First-principles data

HISS+SOC predicts that CaLaZnTaO6 (#8) has a transverse speed of sound in a polycrystal of 3.016 km/s and an elastic Debye temperature of 435.5 K.
PET-OMat-S (machine-learned potential) predicts that GePbSi2C3Sn (#8) has a transverse speed of sound in a polycrystal of 2.987 km/s and an elastic Debye temperature of 391.7 K.
DFT (PBEsol) predicts that MgCd2BeS4 (Pm) has a transverse speed of sound in a polycrystal of 2.416 km/s and an elastic Debye temperature of 291.9 K.
DFT (PBEsol) predicts that CoAg7 (Fmmm) has a transverse speed of sound in a polycrystal of 1.927 km/s and an elastic Debye temperature of 256.5 K.
Stillinger-Weber (force field) gives Zn4CdS3Te2 (#1) a transverse speed of sound in a polycrystal of 2.563 km/s and an elastic Debye temperature of 295.3 K.
PET-OMat-S (machine-learned potential) predicts that Ca2Mg4Pd3Pt (#38) has a transverse speed of sound in a polycrystal of 1.954 km/s and an elastic Debye temperature of 236.1 K.
Hartree-Fock predicts that K2Li4BiAs (#25) has a transverse speed of sound in a polycrystal of 1.929 km/s and an elastic Debye temperature of 208.2 K.
DFT (PBEsol) gives Li2Ga2SeTe3 (#5) a transverse speed of sound in a polycrystal of 1.723 km/s and an elastic Debye temperature of 189.8 K.
HSE06 hybrid DFT gives Ca2PtGaO6 (#148) a transverse speed of sound in a polycrystal of 2.538 km/s and an elastic Debye temperature of 381.6 K.
DFT (PBEsol) predicts that NaInH4 (Cmcm) has a transverse speed of sound in a polycrystal of 1.558 km/s and an elastic Debye temperature of 212.3 K.
DFT (PBEsol) gives Rb2Zn2OSe2 (#12) a transverse speed of sound in a polycrystal of 1.963 km/s and an elastic Debye temperature of 226.7 K.
PET-OMAD-S (machine-learned potential) gives HfTi2Ir9 (#164) a transverse speed of sound in a polycrystal of 2.946 km/s and an elastic Debye temperature of 400.2 K.
HSE06 hybrid DFT gives NbCr3 (#71) a transverse speed of sound in a polycrystal of 3.443 km/s and an elastic Debye temperature of 490.6 K.
r2SCAN meta-GGA predicts that SnPb2SiO8 (#12) has a transverse speed of sound in a polycrystal of 3.199 km/s and an elastic Debye temperature of 466.8 K.
DFT (PBEsol) predicts that Sr4As2ClBr (#10) has a transverse speed of sound in a polycrystal of 2.130 km/s and an elastic Debye temperature of 223.9 K.
MACE-MPA-0 (machine-learned potential) predicts that Ga3AlSb2PN (Pm) (remark: doubtful: it relaxed to a cell whose proportions differ from the given one's by over 8%) has a transverse speed of sound in a polycrystal of 2.147 km/s and an elastic Debye temperature of 258.9 K.
DFT (PBEsol) gives Ga5P4As (#82) a transverse speed of sound in a polycrystal of 3.400 km/s and an elastic Debye temperature of 409.6 K.
DFT (PBEsol) predicts that InPOTeSe2 (#1) has a transverse speed of sound in a polycrystal of 1.477 km/s and an elastic Debye temperature of 164.5 K.
PET-OMAD-S (machine-learned potential) gives HfSn3S8 (#3) a transverse speed of sound in a polycrystal of 2.292 km/s and an elastic Debye temperature of 274.2 K.
PET-OMAD-S (machine-learned potential) predicts that TeSe5 (#5) has a transverse speed of sound in a polycrystal of 2.018 km/s and an elastic Debye temperature of 225.7 K.
PET-MAD-S 1.6 (machine-learned potential) predicts that Pd3Au3Cu3In2Sn (#2) has a transverse speed of sound in a polycrystal of 1.667 km/s and an elastic Debye temperature of 221.4 K.
PET-MAD-S 1.6 (machine-learned potential) predicts that Rb2IBrF2 (#63) has a transverse speed of sound in a polycrystal of 1.442 km/s and an elastic Debye temperature of 157.8 K.
MACE-MPA-0 (machine-learned potential) predicts that NaZnCdAlSe3S (#1) has a transverse speed of sound in a polycrystal of 1.871 km/s and an elastic Debye temperature of 211.5 K.
Stillinger-Weber (force field) predicts that HgZnSeS (#9) has a transverse speed of sound in a polycrystal of 2.039 km/s and an elastic Debye temperature of 236.2 K.